DFT results

DFT-r2SCAN gives Er5Pd2Cu2 (I4/mmm, #139) a formation energy per atom of -0.5 eV/atom.

r2SCAN+rVV10 predicts that Al2Ge5O13 (P-1) has a formation energy per atom of -2.2 eV/atom.

DFT-r2SCAN gives Mg5Ga6O14 (Cmc2_1, #36) a formation energy per atom of -2.4 eV/atom.

r2SCAN+rVV10 gives CdBeSiS4 (I-4, #82) a formation energy per atom of -0.9 eV/atom.

DFT-r2SCAN predicts that Rb3Y4Cu6O4I13 (Pmma) has a formation energy per atom of -1.6 eV/atom.

DFT-r2SCAN gives Mo2OsIr2N (P3m1) a formation energy per atom of -0.3 eV/atom.

DFT-PBEsol predicts that CoGaAs (R-3m) has a formation energy per atom of -0.2 eV/atom.

DFT-r2SCAN gives ordered Ta1.5Nb0.5Ni (Cmmm, #65) a formation energy per atom of -0.2 eV/atom.